First-principles data

intermetallic La5Ga2Sn (I4/mcm), neutral Ga_{La} center (14-fold site), 32 atoms/cell
functional: MS0
electronic DOS in a window of about ±0.4 eV centered on the Fermi energy: 0.992 states/eV per atom